Simulation summary

InGaZnO4 (amorphous, quench rate = 270 K/ps), O atom (bonded to 1 In, 1 Ga and 2 Zn; 3.86 Å from the defect) at interstitial H (charge -1; as H on metal; nearest metals Zn at 1.7 Å, In at 2.0 Å, Zn at 2.1 Å, Ga at 2.7 Å and Ga at 3.4 Å) | LAK on r²SCAN geometries (remark: such values missed their lab check; a learned potential made the glass; usually not the lowest form at this charge) | quadrupole coupling C_Q of ¹⁷O -2.05 MHz
a-SiO2 (4.1 OH/nm²), C atom (in C4H11O2Si; bonded to 2 H, C and Si) of the adsorbed product of the step O-Si(nPr)(OMe)2* + H2O → O-Si(nPr)(OH)(OMe)* + MeOH (earlier: Si(nPr)(OMe)3 binds at O-H and loses OMe as MeOH), adsorption density 0.69 nm⁻² | PBEsol ΔSCF on r²SCAN+rVV10 geometries (remark: not checked against measurements; one small patch, and a learned potential made the glass; the surface is metastable, as it has a lower form; the product may have lower forms) | core-level C 1s binding-energy shift (relative to C bonded to 2 H, C and Si in gaseous Si(nPr)(OMe)3) -0.19 eV